Crystal  Space group  System  Method  Substitution energy [eV]
AuV<sub>4</sub>C<sub>2</sub>S  #187  Ni<sub>V</sub> (site 2 of 2), substitution level 1/16  PBEsol  1.72